LiCsSi₂O₅ (P2₁) / r2SCAN + spin-orbit coupling / r²SCAN bandgap including SOC 5.58 eV
Fr2PoO3 (P-3) / r2SCAN + spin-orbit coupling / r²SCAN bandgap including SOC 3.50 eV
C₈H₉N₃O₂ (P-1) / r2SCAN + spin-orbit coupling / r²SCAN bandgap including SOC 3.50 eV
LaAgCsCl₅ (C2/c) / r2SCAN + spin-orbit coupling / r²SCAN bandgap including SOC 3.85 eV